elementary step *SiH3OC(CH3)(CHC(CH3)(O)) → *SiH2OC(CH3)(CHC(CH3)(O)) + *H on the Si termination of PtSi(011) (cell axes b < a < c)
functional: harmonic transition-state theory on rev-vdW-DF2
remark: this method missed its lab check on barriers; a lower, chelated state may have been missed
log10 of the forward rate constant in s⁻¹ (200 °C): 7.9
log10 of the forward rate constant in s⁻¹ (300 °C): 8.6
log10 of the forward rate constant in s⁻¹ (400 °C): 9.1

wurtzite AlN with Lu on 16.7% of the cation sites, (0001) film at +3% biaxial strain, one quasi-random Al40Lu8N48 cell
functional: r2SCAN+rVV10
effective coordination number of Al: 4.0
mean bond length of Al: 1.928 Å
effective coordination number of Lu: 4.2
mean bond length of Lu: 2.188 Å
effective coordination number of N: 3.8
mean bond length of N: 1.948 Å

the gas-phase dissociative electron attachment e⁻ + CHF2CF2 → CHF2 + CF2⁻, parent molecule: 1,1,2,2-tetrafluoroethyl radical
functional: ωB97M-V//ωB97X-D3(BJ)
remark: not checked against measurements
thermochemical threshold energy at 0 K: 2.11 eV

gaseous TaF(NH2), name: amidofluorotantalum
functional: binary-encounter-Bethe (BEB) theory on Hartree-Fock orbitals with an ωB97M-V threshold
remark: not checked against measurements; Hartree-Fock's electronic state may differ from DFT's; a ground state's spin is unsure
peak total electron-impact ionization cross section: 8.53 Å²
electron energy at the peak of the ionization cross section: 75 eV

unsupported 2-cation-layer Hf0.5Zr0.5O2 (111) slab cleaved from the monoclinic P21/c phase, Hf/Zr/Hf/Zr plane sequence, bare faces
functional: PBEsol on r2SCAN+rVV10 geometries
remark: not checked against measurements
surface energy (mean of both faces): 1.31 J/m²
energy relative to the bulk monoclinic (P21/c) phase: 1002.9 meV per cation
magnitude of the difference between its faces' vacuum levels: 0.02 eV

elementary step *SiI4 → *SiI3 + *I on the Si/Ti-terminated (131) facet of TiSi2 (C54 structure, a < b < c)
functional: harmonic transition-state theory on optB88-vdW//rev-vdW-DF2
remark: the same calculation in rev-vdW-DF2 missed its lab check on barriers; it probably has a faster way to split; no saddle, as the path falls straight to the products; a reactant or product has no intact minimum
log10 of the backward rate constant in s⁻¹ (300 °C, per site at unit coverages): 1.1

diamond cubic Si (Fd-3m), Ge migration by the vacancy mechanism, path: the lowest for long-range travel, on Si's site, paired with a vacancy of Si, charge 0
functional: HSE06
migration barrier: 0.64 eV

non-crystalline In–Ga–Zn oxide with [In]:[Ga]:[Zn] = 1:1:4, Zn atom (bonded to 4 O; 3.83 Å from the defect) at interstitial H (charge -1; as a hydroxyl; nearest metals Zn at 2.4 Å, Zn at 2.5 Å, Ga at 2.5 Å, Ga at 2.8 Å and In at 3.2 Å)
functional: LAK on r2SCAN geometries
remark: such values missed their lab check; a learned potential made the glass; it may ionize in a larger cell; metals trap two of the electrons, and in HSE06 such forms are almost never as stable as charge +1; includes a lasting rearrangement of the glass; the sign means little, as η is near 1
quadrupole coupling C_Q of ⁶⁷Zn: 24.5 MHz